DFT results

Calculations on interstitial argon (Ar_i) diffusion in Ti2N (P4_2/mnm) (highest saddle point for 3D diffusion, Ar coordinated by 6 Ti and 6 N, host N displaced from lattice sites) with r2SCAN yield a q_Bader(Ar) of -0.35 e and a Bader atomic volume of argon of 14.1 Å³.
Calculations on one argon atom introduced into the amorphous Ti35Al15N50 structure (in one cell, at the most stable site, with nearby atoms Ti 2.44, Al 2.70, N 2.70, N 2.76, Ti 2.89, Ti 3.03 Å away) with r2SCAN (remark: a most stable site has a host atom moved to another place, and a lower one may have been missed; a learned potential made the glass) yield a partial charge on argon from Bader analysis of -0.12 e, a partial atomic volume Ω_Ar (rough estimate) of 6.8 Å³, a ΔM_cell on adding Ar of 0.18 μB and a max. host atom displacement (N moves most) of 3.01 Å.
Calculations on argon trapped by the nitrogen vacancy in HfN (Fm-3m) (Ar coordination: 6 Hf + 12 N) with r2SCAN yield a q_Bader(Ar) of -0.39 e and a Bader atomic volume of argon of 14.9 Å³.
Calculations on argon trapped by the nitrogen vacancy in TiAlN2 (I4_1/amd) (Ar, neighbours: 3×Al, 3×Ti, 10×N) with r2SCAN yield a q_Bader(Ar) of -0.35 e and a Bader atomic volume of argon of 14.0 Å³.